HSE06+BSE run on CuAgB2S2Se2 (space group C2), -1.6% biaxial strain in the (010) plane finished: index of refraction at 589 nm (excitons included) = 3.079